When bcc niobium (pressure: 15 GPa) is calculated with DFT-r2SCAN, the near-Fermi-level density of states (DOS, window half-width ≈ 0.2 eV) is 1.345 states/eV per atom and the mean carrier speed at the Fermi energy is 6.287 10⁵ m/s.